- MoO3, atomically thin sheet, ε_biax = -2% in plane: r2SCAN height between the outermost atoms 6.440 Å, shortest distance from O to its first shell of neighbours 1.670 Å, longest distance from O to its first shell of neighbours 1.913 Å
- S3Br, sheet: PBE (remark: doubtful) height between the outermost atoms 5.863 Å, lattice constant a 11.00 Å, lattice constant b 13.76 Å